formula	case	method	remark	result
SiHN(CH3)2(ads) → N(CH3)2(ads) + SiH(ads) on C49-TiSi2(021) (Si termination, a < c < b)	-	rev-vdW-DF2	this method missed its lab check	energy barrier for the surface reaction from the adsorbed initial state 0.21 eV
the reaction Me-amd* → CH3NC(CH3)NCH2* + H* on Al/Ni-terminated NiAl(110)	Me-amd: N,N'-dimethylacetamidinate	optB88-vdW//rev-vdW-DF2	the same calculation in rev-vdW-DF2 missed its lab check	energy barrier for the surface reaction from the adsorbed initial state 1.22 eV
SiCl3F* → SiCl2F* + Cl* on the Si-terminated (10-11) surface of hexagonal MoSi2	-	r2SCAN+rVV10//rev-vdW-DF2	the same calculation in rev-vdW-DF2 missed its lab check	energy barrier for the surface reaction from the adsorbed initial state 0.91 eV; ETS relative to the gas-phase reactant 0.49 eV
CH3CH(CH3)NCCH3(ads) → CH3CH(CH3)NCCH2(ads) + H(ads) on NiSi(111) with mixed Ni/Si termination	-	r2SCAN+rVV10//rev-vdW-DF2	the same calculation in rev-vdW-DF2 missed its lab check	energy barrier for the surface reaction from the adsorbed initial state 1.19 eV
CH2CH(a) → CH2C(a) + H(a) on the Ru(0001) facet	-	RPBE//rev-vdW-DF2	-	energy barrier for the surface reaction from the adsorbed initial state 0.11 eV
the reaction CHC(O)O* → CC(O)O* + H* on Mo(110)	-	optB88-vdW//rev-vdW-DF2	the same calculation in rev-vdW-DF2 missed its lab check	energy barrier for the surface reaction from the adsorbed initial state 0.85 eV
surface reaction RhO(CH2CHCH2)_ads → RhO_ads + CH2CHCH2_ads over Rh(211)	-	optB88-vdW//rev-vdW-DF2	the same calculation in rev-vdW-DF2 missed its lab check	energy barrier for the surface reaction from the adsorbed initial state 0.14 eV
C2H5(ads) → C2H4(ads) + H(ads) on Al3Sc(111) with mixed Al/Sc termination	-	rev-vdW-DF2	this method missed its lab check	energy barrier for the surface reaction from the adsorbed initial state 0.81 eV
CH3N(CH3)CH2C(CH2)O* -> CH3N(CH3)CHC(CH2)O* + H* on δ-Ni2Si(100) with Ni termination, in the b < a < c setting	-	rev-vdW-DF2	this method missed its lab check	energy barrier for the surface reaction from the adsorbed initial state 1.15 eV
reaction Si(CH3)2(N(C(CH3)(NCH3))(CH3))* → Me-amd* + Si(CH3)2* on Cu(111)	Me-amd: N,N'-dimethylacetamidinate	rev-vdW-DF2	this method missed its lab check	energy barrier for the surface reaction from the adsorbed initial state 0.64 eV
scission of surface-bound CNH into surface-bound NH and a carbon adatom on the Si termination of Mo5Si3(110)	-	optB88-vdW//rev-vdW-DF2	the same calculation in rev-vdW-DF2 missed its lab check	energy barrier for the surface reaction from the adsorbed initial state 1.42 eV
reaction CN* → C* + N* on Si-terminated CoSi2(111) precovered with 16.1 Si per nm²	in-plane cell area 1.12 nm²	optB88-vdW//rev-vdW-DF2	the same calculation in rev-vdW-DF2 missed its lab check on clean surfaces' barriers; the saddle has no imaginary mode on a rigid slab; the surface itself rearranges	energy barrier for the surface reaction from the adsorbed initial state 1.83 eV; change in apparent activation energy relative to the clean surface, both measured from the gas phase -0.56 eV
the reaction SiF3CH3* → SiF2CH3* + F* on Si-terminated MnP-type RhSi(011) (axes b < a < c)	-	optB88-vdW//rev-vdW-DF2	the same calculation in rev-vdW-DF2 missed its lab check	energy barrier for the surface reaction from the adsorbed initial state 0.79 eV; ETS relative to the gas-phase reactant 0.37 eV
SiI3CH3 dissociation into CH3 and SiI3 on the Si-terminated (011) surface of PtSi (lattice axes b < a < c)	-	rev-vdW-DF2	this method missed its lab check; only an estimate, as no saddle converged; further bonds break past the saddle	energy barrier for the surface reaction from the adsorbed initial state 1.44 eV; ETS relative to the gas-phase reactant 0.75 eV
CH3N(CH2)CH2CH2N(CH3)CH3(ads) → CH3N(CH)CH2CH2N(CH3)CH3(ads) + H(ads) on CoAl(110) with mixed Al/Co termination	-	optB88-vdW//rev-vdW-DF2	the same calculation in rev-vdW-DF2 missed its lab check	energy barrier for the surface reaction from the adsorbed initial state 0.28 eV
CH3NC(CH3)NC(a) → CH3CNCH3(a) + CN(a), RhAl(110), Al/Rh termination	-	RPBE//rev-vdW-DF2	-	energy barrier for the surface reaction from the adsorbed initial state 1.27 eV